Calculated properties

SevenNet-l3i5+D3(BJ) (machine-learned potential) run on InGaS3 [#36], +2.4% (010) biaxial strain, out-of-plane dimension fixed finished: strain energy per atom = 10.33 meV atom⁻¹, avg. in-plane stress (+ = tension) = 2.949 GPa
PET-OMat-S+D3(BJ) (machine-learned potential) run on Bi2Sb4SeTe8 [#156], +4.5% shear deformation between [1-100] and [11-20] finished: strain energy per atom = 4.143 meV atom⁻¹, shearing stress = 0.938 GPa
DFT (r2SCAN) run on Hf4WN4 [#87], (100) plane strained biaxially by +2.4% (remark: doubtful) finished: strain energy per atom = 21.70 meV atom⁻¹
SevenNet-l3i5+D3(BJ) (machine-learned potential) run on Hg3ZnS2Te2 [#156], (0001) plane strained biaxially by +2.4% finished: strain energy per atom = 6.670 meV atom⁻¹, avg. in-plane stress (+ = tension) = 1.530 GPa